First-principles data

crystal, space group, system, theory, result, experimental value
Ir6TiV, "P-6m2, no. 187", at 5 gigapascals, DFT-HSE06, density of states within about 0.2 eV of the Fermi energy 0.332 states/eV per atom, -
CoGaRuTa, "F-43m, no. 216", -, OFR2, density of states within about 0.2 eV of the Fermi energy 0.370 states/eV per atom; ⟨vF⟩ 3.389 10⁵ m/s; spin polarisation near the Fermi level 98.86 %; largest single-site spin moment (m_max) 0.925 Bohr magnetons, -
Hg2In2MgSr, "P-3m1, no. 164", fixed SrMgAg2In2 cell, DFT-PBEsol, density of states within about 0.2 eV of the Fermi energy 0.358 states/eV per atom, -
beta-manganese monoboride, -, (010) in-plane biaxial strain of -0.75%, DFT-r2SCAN, density of states within about 0.2 eV of the Fermi energy 0.212 states/eV per atom; spin polarisation near the Fermi level -18.14 %; largest single-site spin moment (m_max) 2.250 Bohr magnetons; energy relative to the unstrained structure 1.614 meV/atom; average of the two in-plane principal stresses (tension taken as positive) -4.032 GPa, -
CoMgMnPt, "F-43m, no. 216", -, DFT (LDA), density of states within about 0.2 eV of the Fermi energy 0.462 states/eV per atom; ⟨vF⟩ 1.960 10⁵ m/s; spin polarisation near the Fermi level 59.33 %; largest single-site spin moment (m_max) 2.884 Bohr magnetons, -
Ag2PSbSr2, "P-6m2, no. 187", at 1.5 gigapascals, DFT (LDA), density of states within about 0.2 eV of the Fermi energy 0.042 states/eV per atom, -
GaMn3, "Pm-3m, no. 221", -, DFT (LDA), density of states within about 0.2 eV of the Fermi energy 1.303 states/eV per atom; ⟨vF⟩ 2.038 10⁵ m/s; spin polarisation near the Fermi level 58.39 %; largest single-site spin moment (m_max) 1.254 Bohr magnetons, "GaMn3 (D0_22, I4/mmm): ordered moment = 3.29 μB (for Mn, 2b site, total magnitude, tilted 21 deg from c-axis, neutron diffraction)"
B2 RuTi, "Pm-3m, no. 221", under uniaxial strain of -0.5% in the [111] direction, WC, density of states within about 0.2 eV of the Fermi energy 0.265 states/eV per atom; ⟨vF⟩ 6.702 10⁵ m/s; energy relative to the unstrained structure 0.253 meV/atom; uniaxial stress σ (positive in tension) -1.209 GPa, -